{"formula": "Pd₂Se₃", "sg": "R3̄m", "xc": "PBEsol+DMFT", "maximum dynamically screened moment of a d shell in the paramagnetic state [μ_B]": 0.038, "largest instantaneous d-shell magnetic moment [μ_B]": 0.922, "quasiparticle mass enhancement": 1.059}
{"formula": "VTaMoMn", "sg": "P4₂/mmc", "xc": "PBEsol+DMFT", "maximum dynamically screened moment of a d shell in the paramagnetic state [μ_B]": 0.299, "largest instantaneous d-shell magnetic moment [μ_B]": 2.014, "quasiparticle mass enhancement": 1.267}
{"formula": "NiV₂S₄", "sg": "C2/m", "case": "same cell size and shape as NiAl₂S₄", "xc": "PBEsol+DMFT", "maximum dynamically screened moment of a d shell in the paramagnetic state [μ_B]": 0.750, "largest instantaneous d-shell magnetic moment [μ_B]": 1.909, "quasiparticle mass enhancement": 1.864}
{"formula": "Ti₃Se₂Te₄", "sg": "P6̄m2", "xc": "PBEsol+DMFT", "maximum dynamically screened moment of a d shell in the paramagnetic state [μ_B]": 0.081, "largest instantaneous d-shell magnetic moment [μ_B]": 1.509, "quasiparticle mass enhancement": 1.103}
{"formula": "VSnNbS₆", "sg": "R3", "xc": "PBEsol+DMFT", "maximum dynamically screened moment of a d shell in the paramagnetic state [μ_B]": 0.966, "largest instantaneous d-shell magnetic moment [μ_B]": 1.973}
{"formula": "AgMnSe2", "sg": "R3m", "xc": "PBEsol+DMFT", "maximum dynamically screened moment of a d shell in the paramagnetic state [μ_B]": 3.798, "largest instantaneous d-shell magnetic moment [μ_B]": 3.942}
{"formula": "C₁₀H₂₄N₂NiO₆", "sg": "C2", "case": "under an applied pressure of 4 GPa", "xc": "PBEsol+DMFT", "maximum dynamically screened moment of a d shell in the paramagnetic state [μ_B]": 1.848, "largest instantaneous d-shell magnetic moment [μ_B]": 1.890}
{"formula": "FeNi₂Au", "sg": "R3̄m", "xc": "PBEsol+DMFT", "maximum dynamically screened moment of a d shell in the paramagnetic state [μ_B]": 2.563, "largest instantaneous d-shell magnetic moment [μ_B]": 2.779}
{"formula": "SrCu2S4", "sg": "I41/a", "xc": "PBEsol+DMFT", "maximum dynamically screened moment of a d shell in the paramagnetic state [μ_B]": 0.006, "largest instantaneous d-shell magnetic moment [μ_B]": 0.421, "quasiparticle mass enhancement": 1.002}
{"formula": "GeRuSi", "sg": "Pnma", "xc": "PBEsol+DMFT", "maximum dynamically screened moment of a d shell in the paramagnetic state [μ_B]": 0.022, "largest instantaneous d-shell magnetic moment [μ_B]": 1.433, "quasiparticle mass enhancement": 1.055}
{"formula": "Co2C", "sg": "Pbcn", "xc": "PBEsol+DMFT", "maximum dynamically screened moment of a d shell in the paramagnetic state [μ_B]": 0.234, "largest instantaneous d-shell magnetic moment [μ_B]": 1.451, "quasiparticle mass enhancement": 1.578}
{"formula": "Ru₅Sn₂Si", "sg": "Fmmm", "case": "same cell size and shape as Fe₅Sn₂Si", "xc": "PBEsol+DMFT", "maximum dynamically screened moment of a d shell in the paramagnetic state [μ_B]": 0.339, "largest instantaneous d-shell magnetic moment [μ_B]": 1.502, "quasiparticle mass enhancement": 1.287}
{"formula": "Nb₂Mn₃Al", "sg": "P4/mmm", "xc": "PBEsol+DMFT", "maximum dynamically screened moment of a d shell in the paramagnetic state [μ_B]": 1.368, "largest instantaneous d-shell magnetic moment [μ_B]": 2.389, "quasiparticle mass enhancement": 2.318}
{"formula": "CuNi5Al2", "sg": "I4/mmm", "xc": "PBEsol+DMFT", "maximum dynamically screened moment of a d shell in the paramagnetic state [μ_B]": 0.134, "largest instantaneous d-shell magnetic moment [μ_B]": 1.003, "quasiparticle mass enhancement": 1.509}
{"formula": "ScMnFe₂C", "sg": "P4/mmm", "xc": "PBEsol+DMFT", "maximum dynamically screened moment of a d shell in the paramagnetic state [μ_B]": 1.410, "largest instantaneous d-shell magnetic moment [μ_B]": 2.286, "quasiparticle mass enhancement": 2.647}
{"formula": "TiCo₈", "sg": "I4/mmm", "case": "-1.6% axial strain in the [001] direction", "xc": "PBEsol+DMFT", "maximum dynamically screened moment of a d shell in the paramagnetic state [μ_B]": 0.544, "largest instantaneous d-shell magnetic moment [μ_B]": 1.610, "quasiparticle mass enhancement": 1.863}
{"formula": "VNi2Si3", "sg": "Fmmm", "xc": "PBEsol+DMFT", "maximum dynamically screened moment of a d shell in the paramagnetic state [μ_B]": 0.737, "largest instantaneous d-shell magnetic moment [μ_B]": 2.037, "quasiparticle mass enhancement": 1.614}
{"formula": "TaPd", "sg": "P4/mmm", "xc": "PBEsol+DMFT", "maximum dynamically screened moment of a d shell in the paramagnetic state [μ_B]": 0.000, "largest instantaneous d-shell magnetic moment [μ_B]": 0.825, "quasiparticle mass enhancement": 1.012}
{"formula": "HfVSn2S8", "sg": "P3m1", "case": "+0.5% biaxial strain in the (0001) plane", "xc": "PBEsol+DMFT", "maximum dynamically screened moment of a d shell in the paramagnetic state [μ_B]": 1.062, "largest instantaneous d-shell magnetic moment [μ_B]": 1.939, "quasiparticle mass enhancement": 1.985}
{"formula": "HfTiNi₂Si₂", "sg": "R3m", "case": "-1.5% (0001) biaxial strain", "xc": "PBEsol+DMFT", "maximum dynamically screened moment of a d shell in the paramagnetic state [μ_B]": 0.059, "largest instantaneous d-shell magnetic moment [μ_B]": 1.603}
{"formula": "SmPd₃B", "sg": "Pm3̄m", "xc": "PBEsol+DMFT", "maximum dynamically screened moment of a d shell in the paramagnetic state [μ_B]": 0.018, "largest instantaneous d-shell magnetic moment [μ_B]": 0.791, "quasiparticle mass enhancement": 1.023}
{"formula": "Gd₃FeIn", "sg": "Pm3̄m", "xc": "PBEsol+DMFT", "maximum dynamically screened moment of a d shell in the paramagnetic state [μ_B]": 0.227, "largest instantaneous d-shell magnetic moment [μ_B]": 1.660, "quasiparticle mass enhancement": 1.108}
{"formula": "RuZn₇", "sg": "Fm3̄m", "case": "-2% axial strain in the [001] direction", "xc": "PBEsol+DMFT", "maximum dynamically screened moment of a d shell in the paramagnetic state [μ_B]": 0.126, "largest instantaneous d-shell magnetic moment [μ_B]": 1.329, "quasiparticle mass enhancement": 1.095}
{"formula": "Pt₂Co₅Cu", "sg": "Cmmm", "xc": "PBEsol+DMFT", "maximum dynamically screened moment of a d shell in the paramagnetic state [μ_B]": 0.970, "largest instantaneous d-shell magnetic moment [μ_B]": 1.683, "quasiparticle mass enhancement": 2.397}